DFT results

1. Ni2RhBa2 [R-3m], (10-10) facet, t_film = 3.7 Å: PBEsol+SOC calculated bandgap 0.0 eV
2. Zn2Al3GaSe8 [R-3m]: r²SCAN atomic volume 21 Å3/atom
3. La3AgO6 [P2/m]: SevenNet-0 (machine-learned potential) atomic volume 16 Å3/atom
4. Ti4C3Ge [P63/mmc], In substituting for Ge, 25% In: AM05 average DOS within approximately ±0.4 eV of the Fermi level 0.282 states/eV per atom
5. Zr2TiRuN4 [P21/m], (100) surface, 10.2 Å film: r²SCAN electron work function 4.2 eV
6. SnZn2SiAs4 [I-42m], (100) facet, t_film = 11.4 Å: r²SCAN surface energy 0.8 J m-2
7. YNa2KBr3Cl3 [P1]: PET-MAD-S 1.6 (machine-learned potential) incompressibility 17 GPa
8. Ga5Mn [I4/mcm]: HSE06 average DOS within approximately ±0.4 eV of the Fermi level 0.357 states/eV per atom, electron spin polarization in an energy window around E_F -39.32 %, largest on-site spin moment 3.436 μB
9. CoCuLuP2 [F222]: PBEsol calculated bandgap 0.0 eV
10. Al3Pt4Sc [R-3m], (11-20) facet, t_film = 8.6 Å: r²SCAN surface energy 1.6 J m-2
11. In8PdY2 [P4/mmm], substitutional tin on the indium site (site 1 of 3), 1-in-24 replacement: SG4 (remark: doubtful: it includes the strain energy of another functional's geometry) ΔE_sub -0.2 eV
12. Sc4BBr3Cl2 [C2/m], (010) facet, t_film = 3.6 Å: r²SCAN ionization potential 3.1 eV
13. Cd3Mg2Te5 [Cm], neutral vacancy on the magnesium sublattice (site 2 of 2), 30-atom supercell, referenced to the pure elements: PBEsol (remark: doubtful) defect formation energy 3.6 eV
14. Co2Fe7 [P-3m1], (10-10) facet, t_film = 10.3 Å: PBEsol electron work function 4.4 eV
15. Sn2V [P6222], (0001) facet, t_film = 9.7 Å: r²SCAN (remark: doubtful) electron work function 4.2 eV
16. CoCu5Sn6 [R-3]: r²SCAN enthalpy of formation 0.0 eV per atom
17. AlGaIn2Sb4 [Pm], neutral vacancy on the aluminum sublattice (site 1 of 2), 32-atom supercell, referenced to the pure elements: PET-OMAD-S (machine-learned potential) defect formation energy 2.1 eV
18. ZnMgSe2 [Pmc21], (010) facet, t_film = 14.2 Å: PBEsol ionization potential 5.9 eV
19. InTa3 [Pm-3n], substitutional silver on the indium site, 1-in-8 replacement: r²SCAN average DOS within approximately ±0.4 eV of the Fermi level 1.142 states/eV per atom
20. YPd6Zn5 [Cmmm], (010) surface, 18.5 Å film: HSE06 (remark: doubtful: it includes the strain energy of another functional's geometry) surface energy 1.4 J m-2
21. Sc5SeS5 [P-1]: HSE12s average DOS within approximately ±0.4 eV of the Fermi level 0.307 states/eV per atom
22. Sc2SbAsSTe5, nanosheet: HSE06 (remark: doubtful) electron affinity (EA) 4.5 eV
23. InRuZr [Cmcm], (010) facet, t_film = 11.8 Å: r²SCAN electron work function 3.9 eV
24. TaAgO3 [P4/mbm], (101) facet, t_film = 9.6 Å: HSE06 surface energy 0.8 J m-2
25. Al3Au3La, thin (100)-oriented layer, thickness: approx. 9 Å, indexing: ordered cell: r²SCAN electron work function 4.1 eV
26. CoRu5MoW [Amm2], neutral vacancy on the ruthenium sublattice (site 1 of 3), 32-atom host supercell: r2SCAN+rVV10 average DOS within approximately ±0.4 eV of the Fermi level 0.905 states/eV per atom
27. SnLaMg [P4/nmm]: optB88-vdW average DOS within approximately ±0.4 eV of the Fermi level 0.749 states/eV per atom
28. rhombohedral Al4C3, substitutional chromium on the aluminum site (4-fold site), 1-in-36 replacement: PBEsol (remark: doubtful: the moment doesn't fit the electron count, so bands are partly filled on this k-mesh) M_tot per cell 2.689 μB, largest on-site spin moment 1.720 μB
29. HfZrS3Se [C2/m], sheet, 5 layers: HSEsol calculated bandgap 1.4 eV
30. Au2CuBa4 [C2/m]: r2SCAN+SOC (remark: doubtful: it includes the strain energy of another functional's geometry) enthalpy of formation -0.4 eV per atom
31. AgLa2Sr [P4mm], neutral vacancy on the lanthanum sublattice (next to 4 Ag, 8 La and 1 Sr), 32-atom host supercell: WC average DOS within approximately ±0.4 eV of the Fermi level 1.242 states/eV per atom
32. BaCaCuAl [R3m], neutral Ca-on-Ba antisite, 28-atom cell: r2SCAN+rVV10 average DOS within approximately ±0.4 eV of the Fermi level 0.843 states/eV per atom